Simulation summary

When a Cr dopant on a Si site (CrSi) in 4H-SiC (4H polytype, charge -2, spin 2, on the quasi-cubic site of Si, about C3v symmetry, nucleus: C with 3 Si at 1.81 to 1.83 Å and 1 Cr at 2.07 Å, 2.07 Å from the atom with the most spin, mean of 3 alike) is calculated with HSE06 hybrid DFT, the isotropic ¹³C hyperfine coupling a is -10.2 MHz, the axial ¹³C hyperfine coupling b (A∥ = a + 2b) is -0.70 MHz, the net spin on the atom (in its Voronoi cell) is 0.018 electrons, the net s spin on the atom (in its PAW sphere) is -0.006 electrons and the net p spin on the atom (in its PAW sphere) is -0.020 electrons.
We ran PBEsol on HSE06 geometries on the O–vacancy pair (VC–OC) in cubic diamond (C) (charge 0, spin 1, about C3v symmetry, nucleus: C with 4 C at 1.49 to 1.55 Å, 1.49 Å from the atom with the most spin, mean of 3 alike) and found that its isotropic ¹³C hyperfine coupling a is -7.47 MHz, its axial ¹³C hyperfine coupling b (A∥ = a + 2b) is 0.69 MHz and its net spin on the atom (in its Voronoi cell) is 0.000 electrons.